{"formula": "boron nitride (BN)", "sg": "F-43m, cubic", "case": "B-site vacancy (V_B), charge 0, spin 3/2, about Td symmetry, nucleus: B with 4 N at 1.56 Å, 2.97 Å from the atom with the most spin, mean of 6 alike", "xc": "PBEsol on HSE06 geometries", "isotropic ¹¹B hyperfine coupling a [MHz]": -0.31, "axial ¹¹B hyperfine coupling b (A∥ = a + 2b) [MHz]": 0.33, "quadrupole coupling eQVzz/h of ¹¹B [MHz]": -0.04, "net spin on the atom (in its Voronoi cell) [electrons]": 0.000}